DFT results

Task: estimate the DD-RSH-CAM result for a zirconium-on-copper substitution (ZrCu) in cuprite dicopper oxide (remark: this charge state isn't settled).
Answer: distance from the Zr atom to its nearest neighbour, O (charge +3) 1.99 Å, displacement of the Zr atom from the lattice site (charge +3) 1.28 Å, distance from the Zr atom to its nearest neighbour, O (charge +2) 1.98 Å and displacement of the Zr atom from the lattice site (charge +2) 1.13 Å